Relaxed structures from a DFT study of Na on Al's site at the threading mixed (a+c) dislocation in AlN (P63mc)

They can include metastable forms and reference structures, such as a clean host or a free molecule. Learned potentials proposed many of the starting structures, and made any amorphous part.

The defect in the dipole's cell (Al335N336Na, charge -2), relaxed in r2SCAN:
672
Lattice="18.421 -18.8895 1.8583 18.7425 18.8895 -2.6399 0 0 9.9566" pbc="T T T"
N 16.725 11.712 -1.476
N 22.895 11.66 -1.544
Al 27.501 7.222 -1.388
N 19.834 11.705 -1.43
N 15.488 14.443 -1.432
Al 25.942 9.849 -1.259
N 21.57 14.385 -1.282
Al 13.499 9.966 -1.173
N 18.506 14.444 -1.249
Al 24.439 7.209 -1.072
Al 26.077 4.578 -1.035
Al 15.11 7.213 -1.007
Al 22.874 9.877 -0.997
Al 24.461 12.521 -1.015
Al 15.17 12.71 -0.957
N 20.398 17.114 -0.979
N 17.314 17.195 -0.965
Al 18.261 7.219 -0.888
Al 21.368 7.208 -0.91
Al 16.657 9.922 -0.948
Al 19.782 9.907 -0.896
Al 27.875 2.018 -0.781
Al 16.833 4.522 -0.8
Al 19.958 4.524 -0.77
Al 23.038 4.524 -0.84
Al 18.289 12.626 -0.81
Al 21.4 12.58 -0.825
Al 31.36 1.275 -0.722
Al 24.834 1.854 -0.679
Al 29.573 -0.517 -0.557
Al 34.473 0.988 -0.629
Al 18.675 1.825 -0.579
Al 21.76 1.825 -0.605
Al 16.927 15.344 -0.631
Al 20.072 15.298 -0.581
Al 26.642 -0.801 -0.412
N 31.869 4.663 -0.269
Al 18.898 18.021 -0.279
Al 9.438 0.455 -0.072
Al 33.416 3.706 -0.081
Al 28.529 -3.5 0.016
N 7.097 4.414 -0.016
Al 6.549 0.778 0.054
Al 3.489 0.869 0.061
Al 13.178 -3.682 0.245
N 8.837 7.096 0.297
Al 5.43 3.538 0.388
N 29.055 4.572 0.387
N 10.411 9.915 0.443
Al 30.294 -6.126 0.478
N 10.378 4.267 0.479
N 27.463 7.226 0.49
N 8.722 -4.671 0.644
Al 8.62 3.436 0.601
N 11.968 7.114 0.645
N 25.909 9.871 0.626
Al 11.77 -6.379 0.724
Al 7.197 6.209 0.698
N 13.528 9.944 0.746
N 7.175 -7.28 0.802
Al 30.628 3.688 0.832
N 26.065 4.556 0.845
N 24.423 7.209 0.815
Na 31.866 -3.509 0.88
N 32.694 -1.335 0.933
Al 29.046 6.347 0.911
N 15.128 7.192 0.906
N 22.856 9.889 0.895
N 24.42 12.557 0.873
Al 10.261 -9.028 0.995
Al 10.275 -3.884 1.015
N 13.677 4.41 0.961
Al 10.367 6.129 1.037
N 18.271 7.21 1.016
N 21.368 7.204 0.986
N 16.668 9.926 0.961
N 19.783 9.91 1.005
N 15.17 12.699 0.968
N 31.286 1.662 1.135
N 27.905 1.942 1.107
N 16.853 4.497 1.108
N 19.973 4.509 1.13
N 23.046 4.512 1.052
Al 27.483 8.986 1.055
N 18.295 12.633 1.097
N 21.38 12.601 1.072
Al 8.746 -6.421 1.215
N 5.827 -4.577 1.171
N 24.849 1.831 1.22
Al 11.945 8.983 1.18
N 29.571 -0.527 1.324
N 34.498 1.115 1.276
N 12.498 1.612 1.329
N 15.601 1.765 1.314
N 18.694 1.805 1.323
N 21.778 1.807 1.295
Al 25.995 6.34 1.322
Al 13.547 11.795 1.327
N 20.041 15.334 1.32
N 16.952 15.393 1.295
Al 27.646 3.735 1.401
Al 13.558 6.264 1.412
Al 15.079 9.032 1.45
Al 24.412 8.983 1.379
N 7.796 -1.971 1.501
N 20.512 -0.902 1.529
N 23.588 -0.894 1.507
N 26.645 -0.822 1.482
Al 12.158 3.444 1.538
Al 22.932 6.309 1.548
Al 22.909 11.655 1.543
N 4.73 -1.833 1.605
N 11.315 -1.333 1.636
N 14.347 -0.994 1.639
N 17.431 -0.914 1.571
Al 34.269 -0.738 1.631
Al 24.621 3.637 1.643
Al 16.714 6.322 1.593
Al 19.84 6.318 1.634
Al 18.22 9.022 1.579
Al 21.331 8.996 1.555
Al 16.692 11.748 1.582
Al 19.823 11.699 1.646
N 18.876 18.071 1.62
N 22.326 -14.386 1.712
N 19.211 -14.332 1.733
Al 7.384 -3.752 1.735
N 22.32 -3.614 1.726
Al 15.32 3.588 1.716
Al 15.297 14.521 1.698
N 19.232 -3.609 1.755
N 25.428 -3.587 1.776
Al 31.322 -0.552 1.775
N 9.413 0.486 1.791
Al 18.45 3.62 1.775
Al 21.55 3.616 1.752
N 33.388 3.83 1.798
Al 18.451 14.414 1.81
Al 21.545 14.363 1.801
Al 18.829 -17.973 1.946
N 16.16 -14.262 1.899
N 20.935 -11.683 1.876
N 24.081 -11.736 1.928
N 22.548 -9.019 1.932
N 20.934 -6.314 1.875
N 24.056 -6.321 1.902
N 16.169 -3.63 1.871
N 28.552 -3.432 1.894
N 6.56 0.818 1.944
Al 23.363 0.921 1.932
Al 26.449 0.996 1.869
Al 29.513 1.318 1.888
N 17.839 -11.639 1.984
N 19.431 -8.988 1.965
N 25.694 -9.03 2.045
N 17.841 -6.304 1.969
Al 4.394 -3.642 1.982
Al 14.124 0.838 2.012
N 3.513 0.903 1.96
Al 17.193 0.903 1.992
Al 20.276 0.912 1.973
Al 33.004 2.051 2.029
N 16.345 -8.975 2.146
N 27.211 -6.26 2.063
N 13.153 -3.758 2.112
Al 28.277 -1.637 2.148
Al 17.292 17.142 2.1
Al 20.365 17.082 2.097
Al 20.731 -15.295 2.216
N 14.779 -6.339 2.198
Al 19.012 -1.797 2.209
Al 22.094 -1.797 2.177
Al 25.187 -1.762 2.175
Al 11.172 0.524 2.178
Al 17.664 -15.257 2.303
N 14.772 -11.607 2.272
Al 15.943 -1.821 2.288
Al 9.481 -1.479 2.334
Al 6.341 -1.018 2.28
Al 3.239 -0.92 2.333
N 5.454 3.573 2.295
Al 22.475 -12.616 2.425
N 30.436 -6.103 2.442
Al 20.804 -4.504 2.375
Al 23.915 -4.496 2.386
Al 12.895 -1.968 2.402
Al 19.376 -12.579 2.459
Al 20.985 -9.9 2.515
N 13.27 -8.974 2.468
Al 19.405 -7.197 2.529
Al 22.506 -7.21 2.489
Al 17.736 -4.502 2.459
Al 27.098 -4.4 2.499
N 8.634 3.436 2.49
Al 17.903 -9.877 2.63
Al 24.108 -9.927 2.55
Al 25.652 -7.19 2.58
N 11.72 -6.346 2.602
Al 8.188 1.596 2.649
N 30.436 3.779 2.619
N 7.222 6.222 2.606
Al 16.321 -12.536 2.66
N 11.734 -11.606 2.695
Al 27.252 -9.941 2.739
Al 16.346 -7.201 2.704
Al 14.718 -4.551 2.664
Al 5.106 1.743 2.655
Al 2.022 1.806 2.66
Al 28.814 -7.095 2.829
N 10.151 -3.666 2.784
N 28.956 6.378 2.793
Al 14.842 -9.859 2.899
N 10.212 -9.002 2.875
Al 31.97 4.659 2.864
N 27.426 8.983 2.94
Al 13.299 -7.213 3.026
Al 7.097 4.375 3.046
N 10.419 6.121 2.959
Al 13.296 -12.512 3.065
N 8.694 -6.367 3.093
Al 11.707 -4.56 3.117
N 11.977 8.954 3.097
Al 30.633 -4.321 3.202
N 25.931 6.316 3.21
N 13.563 11.778 3.242
Al 11.793 -9.868 3.288
N 32.219 -3.336 3.283
N 27.524 3.68 3.267
N 13.587 6.241 3.322
N 24.373 8.97 3.268
N 12.143 3.449 3.431
N 22.89 6.286 3.443
Al 8.806 7.086 3.356
N 15.101 9.015 3.36
N 22.896 11.659 3.434
Al 10.266 -7.257 3.465
N 34.257 -0.714 3.523
N 24.55 3.598 3.536
Al 29.088 4.636 3.485
N 16.713 6.301 3.499
N 19.818 6.297 3.534
N 18.227 9.011 3.482
N 21.315 8.987 3.451
Al 10.376 9.901 3.499
N 16.724 11.739 3.491
N 19.836 11.703 3.547
N 7.29 -3.668 3.601
N 31.315 -0.471 3.623
N 15.3 3.563 3.623
Al 10.42 4.3 3.563
Al 27.491 7.236 3.59
N 15.384 14.496 3.639
N 18.417 3.592 3.678
N 21.501 3.585 3.651
Al 11.952 7.131 3.705
Al 25.939 9.854 3.719
N 18.497 14.428 3.717
N 21.568 14.382 3.696
N 18.853 -17.927 3.848
Al 8.839 -4.631 3.76
N 23.313 0.884 3.833
N 26.407 0.954 3.77
N 29.493 1.303 3.774
Al 13.507 9.95 3.814
Al 7.223 -7.267 3.897
N 4.337 -3.598 3.873
N 14.098 0.802 3.907
N 17.157 0.868 3.891
N 20.232 0.878 3.873
N 33.014 2.077 3.911
Al 26.071 4.579 3.945
Al 24.436 7.21 3.906
Al 32.652 -1.63 3.979
Al 13.655 4.458 4.022
Al 15.113 7.211 3.973
Al 16.658 9.93 4.027
Al 22.874 9.876 3.981
Al 24.46 12.522 3.964
Al 15.158 12.666 4.035
N 20.398 17.108 4
N 17.322 17.177 4.002
N 20.752 -15.262 4.119
N 18.97 -1.83 4.108
N 22.054 -1.829 4.078
N 25.15 -1.798 4.078
N 28.249 -1.692 4.057
N 11.155 0.553 4.053
Al 23.037 4.524 4.138
Al 18.26 7.221 4.09
Al 21.367 7.208 4.069
Al 19.785 9.905 4.083
N 17.677 -15.2 4.198
N 15.902 -1.859 4.184
N 9.426 -1.377 4.235
N 6.29 -0.964 4.182
N 3.198 -0.873 4.234
Al 27.874 2.03 4.202
Al 16.834 4.522 4.178
Al 19.958 4.524 4.208
Al 18.298 12.616 4.176
Al 21.403 12.577 4.154
N 22.487 -12.593 4.328
Al 5.837 -4.6 4.268
N 20.772 -4.526 4.274
N 23.893 -4.522 4.292
N 12.878 -2.022 4.28
Al 34.481 1.004 4.331
Al 31.374 1.288 4.292
Al 24.836 1.852 4.301
N 19.378 -12.551 4.355
N 20.978 -9.891 4.414
N 19.378 -7.203 4.425
N 22.49 -7.219 4.393
N 17.693 -4.529 4.352
N 27.07 -4.459 4.419
Al 29.58 -0.505 4.429
Al 12.5 1.681 4.399
Al 15.587 1.798 4.389
Al 18.677 1.825 4.399
Al 21.763 1.824 4.374
Al 16.984 15.349 4.372
Al 20.072 15.292 4.398
N 16.311 -12.495 4.545
N 17.883 -9.863 4.522
N 24.112 -9.927 4.457
N 25.644 -7.215 4.493
N 14.656 -4.584 4.547
N 8.141 1.657 4.54
Al 17.366 -17.011 4.582
N 16.304 -7.207 4.593
Al 7.741 -2.046 4.6
Al 17.419 -0.889 4.648
Al 20.5 -0.884 4.607
Al 23.583 -0.876 4.585
Al 26.66 -0.808 4.565
N 5.072 1.791 4.555
N 1.988 1.852 4.559
N 27.266 -9.968 4.653
N 28.813 -7.17 4.74
Al 4.696 -1.867 4.682
Al 11.286 -1.213 4.73
Al 14.335 -0.949 4.715
N 31.908 4.71 4.729
Al 18.901 18.017 4.702
Al 19.249 -14.363 4.816
Al 22.344 -14.415 4.786
N 14.809 -9.845 4.783
Al 19.227 -3.591 4.834
Al 22.315 -3.596 4.8
Al 25.437 -3.568 4.84
N 13.262 -12.463 4.944
N 13.243 -7.232 4.91
Al 9.439 0.455 4.906
Al 33.426 3.714 4.905
Al 16.216 -14.295 4.994
Al 20.95 -11.695 4.955
Al 24.076 -11.747 4.997
Al 19.445 -8.984 5.047
Al 22.546 -9.014 5.007
Al 20.932 -6.3 4.953
Al 24.046 -6.305 4.975
N 11.623 -4.635 4.985
N 30.289 -4.376 5.001
Al 16.172 -3.603 4.956
Al 28.605 -3.489 5.045
Al 6.55 0.778 5.032
Al 3.491 0.87 5.04
N 7.096 4.412 4.961
Al 17.877 -11.652 5.072
Al 25.675 -9.027 5.112
Al 17.851 -6.29 5.052
Al 27.188 -6.252 5.132
N 11.744 -9.87 5.17
Al 16.377 -8.97 5.234
Al 13.179 -3.681 5.223
N 10.208 -7.279 5.345
Al 14.802 -6.319 5.291
N 28.994 4.641 5.341
N 8.834 7.088 5.273
Al 14.834 -11.614 5.361
Al 5.43 3.537 5.366
N 10.398 9.89 5.413
Al 30.345 -6.193 5.5
N 10.377 4.264 5.457
N 27.449 7.247 5.472
Al 13.315 -8.984 5.562
N 8.722 -4.67 5.622
Al 8.62 3.434 5.578
N 11.966 7.107 5.623
N 25.903 9.879 5.605
Al 11.77 -6.376 5.702
Al 30.577 3.859 5.727
Al 7.195 6.205 5.675
N 13.525 9.93 5.729
Al 11.788 -11.622 5.792
N 7.174 -7.277 5.779
N 26.06 4.559 5.827
N 24.418 7.212 5.793
N 32.663 -1.544 5.896
N 13.677 4.409 5.939
Al 29.03 6.391 5.901
N 15.129 7.188 5.885
N 16.67 9.921 5.933
N 22.854 9.89 5.874
N 24.416 12.56 5.852
N 15.159 12.654 5.933
Al 10.258 -9.023 5.971
Al 10.275 -3.882 5.992
N 23.044 4.512 6.031
Al 10.365 6.125 6.015
N 18.271 7.209 5.994
N 21.367 7.205 5.965
Al 27.476 9.001 6.037
N 19.781 9.91 5.984
N 5.826 -4.576 6.149
Al 32.321 -3.384 6.065
N 27.918 1.955 6.086
N 16.854 4.496 6.086
N 19.973 4.509 6.108
N 18.287 12.633 6.081
N 21.377 12.601 6.051
Al 8.745 -6.419 6.193
N 34.496 1.06 6.235
N 31.393 1.42 6.189
N 24.854 1.829 6.198
Al 11.94 8.974 6.16
N 29.558 -0.554 6.3
N 12.498 1.611 6.307
N 15.602 1.764 6.293
N 18.695 1.805 6.301
N 21.78 1.807 6.273
Al 25.989 6.344 6.301
Al 13.518 11.79 6.32
N 20.032 15.33 6.296
N 16.944 15.398 6.253
Al 27.641 3.748 6.39
Al 13.558 6.262 6.39
Al 15.078 9.029 6.429
Al 24.409 8.985 6.358
N 17.334 -16.971 6.479
N 7.796 -1.971 6.48
N 17.432 -0.914 6.549
N 20.513 -0.902 6.507
N 23.59 -0.894 6.484
N 26.65 -0.832 6.459
Al 12.158 3.443 6.516
Al 22.93 6.31 6.527
Al 21.33 8.997 6.534
Al 22.907 11.656 6.523
N 4.73 -1.834 6.583
N 11.316 -1.333 6.614
N 14.347 -0.993 6.618
Al 34.273 -0.784 6.584
Al 24.619 3.636 6.622
Al 16.715 6.321 6.572
Al 19.839 6.317 6.613
Al 18.22 9.02 6.558
Al 16.685 11.737 6.576
Al 19.82 11.701 6.628
N 18.868 18.067 6.598
N 22.327 -14.386 6.69
N 19.215 -14.329 6.712
Al 7.383 -3.752 6.713
N 19.234 -3.608 6.733
N 22.323 -3.613 6.702
N 25.437 -3.59 6.744
Al 31.324 -0.529 6.725
Al 15.32 3.587 6.694
Al 21.549 3.616 6.731
Al 15.279 14.47 6.687
N 16.171 -3.63 6.849
N 9.413 0.486 6.769
Al 26.46 0.994 6.842
Al 18.45 3.62 6.753
N 33.402 3.789 6.777
Al 18.435 14.416 6.808
Al 21.54 14.364 6.78
Al 18.833 -17.971 6.924
N 16.165 -14.255 6.879
N 20.936 -11.682 6.855
N 24.08 -11.738 6.906
N 19.432 -8.986 6.943
N 22.547 -9.019 6.91
N 17.843 -6.302 6.947
N 20.934 -6.313 6.853
N 24.055 -6.322 6.881
N 28.587 -3.471 6.93
N 6.56 0.818 6.922
N 3.513 0.901 6.938
Al 23.365 0.921 6.91
Al 29.544 1.329 6.859
N 17.843 -11.636 6.963
N 25.689 -9.035 7.022
N 27.205 -6.277 7.041
Al 4.393 -3.643 6.96
Al 14.124 0.838 6.99
Al 17.193 0.903 6.97
Al 20.277 0.912 6.951
Al 33.031 2.007 7.011
N 16.349 -8.97 7.123
N 13.153 -3.757 7.09
Al 28.275 -1.64 7.141
Al 17.283 17.136 7.089
Al 20.36 17.08 7.076
Al 20.733 -15.295 7.195
N 14.781 -11.591 7.246
N 14.781 -6.337 7.176
Al 19.012 -1.797 7.187
Al 22.095 -1.796 7.154
Al 25.185 -1.763 7.152
Al 11.172 0.524 7.156
Al 17.669 -15.251 7.283
Al 15.943 -1.82 7.266
Al 9.48 -1.479 7.312
Al 6.34 -1.018 7.258
Al 3.239 -0.922 7.312
N 5.453 3.572 7.273
Al 19.378 -12.577 7.438
Al 22.475 -12.616 7.404
N 13.272 -8.969 7.446
N 30.395 -6.223 7.381
Al 17.737 -4.501 7.437
Al 20.805 -4.503 7.353
Al 23.915 -4.496 7.362
Al 12.895 -1.968 7.38
Al 20.985 -9.9 7.493
Al 24.105 -9.93 7.529
Al 19.406 -7.195 7.508
Al 22.505 -7.21 7.468
Al 27.069 -4.421 7.488
N 8.633 3.435 7.468
N 30.436 3.717 7.5
Al 16.323 -12.53 7.637
Al 17.905 -9.875 7.609
Al 25.644 -7.198 7.562
N 11.72 -6.344 7.58
Al 14.719 -4.549 7.642
Al 8.188 1.595 7.627
Al 5.106 1.742 7.634
Al 2.022 1.803 7.638
N 7.22 6.219 7.584
N 11.733 -11.594 7.673
Al 27.244 -9.954 7.717
Al 16.348 -7.198 7.683
Al 28.794 -7.141 7.822
N 10.151 -3.665 7.762
Al 31.97 4.609 7.823
N 28.97 6.349 7.783
N 8.839 8.911 7.775
Al 14.847 -9.849 7.878
N 10.209 -8.996 7.853
Al 30.349 -4.348 7.915
N 32.142 -3.471 7.942
N 10.418 6.119 7.938
N 27.43 8.975 7.921
Al 13.3 -7.209 8.005
Al 7.096 4.374 8.024
Al 13.309 -12.47 8.053
N 8.693 -6.365 8.072
Al 11.707 -4.558 8.095
N 11.971 8.951 8.077
N 25.933 6.315 8.186
N 24.373 8.969 8.247
N 13.529 11.8 8.236
Al 11.792 -9.856 8.266
N 27.538 3.681 8.255
N 13.586 6.239 8.301
Al 8.804 7.082 8.336
N 15.095 9.017 8.339
Al 10.265 -7.252 8.444
N 12.142 3.447 8.41
N 22.891 6.286 8.422
N 21.315 8.987 8.43
N 34.246 -0.736 8.467
N 24.553 3.599 8.514
Al 10.421 4.299 8.543
Al 29.134 4.59 8.481
N 16.712 6.301 8.478
N 19.819 6.296 8.513
N 18.227 9.005 8.461
Al 10.369 9.893 8.484
N 7.288 -3.667 8.579
N 31.296 -0.519 8.586
N 15.3 3.562 8.601
N 21.502 3.585 8.63
Al 8.838 -4.629 8.739
N 26.399 0.956 8.743
N 29.485 1.285 8.733
N 18.416 3.592 8.657
Al 11.951 7.131 8.684
N 18.855 -17.935 8.826
N 23.309 0.885 8.811
Al 7.22 -7.262 8.877
N 4.333 -3.597 8.851
N 14.098 0.801 8.885
N 17.156 0.868 8.869
N 20.23 0.878 8.851
N 33.018 2.051 8.887
N 28.221 -1.68 9.035
N 11.154 0.552 9.031
Al 13.655 4.458 9
N 20.752 -15.265 9.097
N 18.966 -1.831 9.086
N 22.046 -1.828 9.055
N 25.135 -1.797 9.054
Al 32.663 -1.589 9.055
N 17.676 -15.216 9.177
Al 5.834 -4.598 9.246
N 15.9 -1.86 9.162
N 9.425 -1.377 9.214
N 6.288 -0.963 9.161
N 3.194 -0.873 9.211
N 19.376 -12.555 9.334
N 22.486 -12.594 9.306
N 17.689 -4.53 9.33
N 20.763 -4.527 9.252
N 23.868 -4.522 9.266
N 12.877 -2.023 9.259
N 20.976 -9.893 9.393
N 24.109 -9.93 9.436
N 19.375 -7.205 9.404
N 22.485 -7.221 9.371
N 26.98 -4.467 9.384
Al 12.5 1.681 9.377
Al 15.587 1.798 9.367
N 16.308 -12.505 9.523
N 17.881 -9.867 9.501
N 25.632 -7.222 9.473
N 14.655 -4.586 9.526
N 8.14 1.658 9.518
N 5.07 1.791 9.533
N 1.986 1.851 9.537
Al 17.36 -17.031 9.556
N 16.302 -7.211 9.572
Al 7.74 -2.044 9.578
Al 17.417 -0.889 9.627
Al 20.496 -0.884 9.585
Al 23.574 -0.874 9.564
N 28.78 -7.204 9.733
N 30.027 -4.473 9.684
Al 4.693 -1.866 9.661
Al 11.285 -1.213 9.708
Al 14.334 -0.95 9.694
Al 19.247 -14.369 9.794
Al 22.344 -14.417 9.765
N 14.807 -9.856 9.764
Al 19.222 -3.591 9.813
Al 22.302 -3.596 9.779
Al 25.399 -3.566 9.827
N 13.263 -12.49 9.927
Al 20.949 -11.697 9.933
N 13.242 -7.237 9.889
Al 20.929 -6.301 9.931
Al 16.17 -3.604 9.935
Al 16.218 -14.308 9.971
Al 17.874 -11.657 10.05
Al 24.074 -11.748 9.975
Al 19.443 -8.987 10.025
Al 22.544 -9.016 9.985
Al 17.848 -6.292 10.031
Al 24.04 -6.305 9.952
N 11.623 -4.637 9.963
N 11.745 -9.88 10.147
Al 25.673 -9.029 10.09
Al 27.175 -6.247 10.105
Al 16.374 -8.975 10.213
Al 14.832 -11.628 10.346
N 10.208 -7.283 10.324
Al 14.8 -6.321 10.271
Al 13.314 -8.989 10.541
Al 11.795 -11.634 10.776
N 17.325 -16.984 11.452
